Calculated properties

- orthorhombic Li2O (lithium oxide) (Pnma), +1.6% strain along the [100] axis, no transverse cell relaxation: DFT (r2SCAN) strain energy Es 0.655 meV atom⁻¹, axial stress under uniaxial loading (tensile positive) 3.083 GPa
- monoclinic Ta2Se3 (P2_1/m), biaxial ε∥ = -1.2%, (100) plane: MACE-MPA-0 (machine-learned potential) strain energy Es 2.828 meV atom⁻¹, average in-plane stress (tensile positive) -1.862 GPa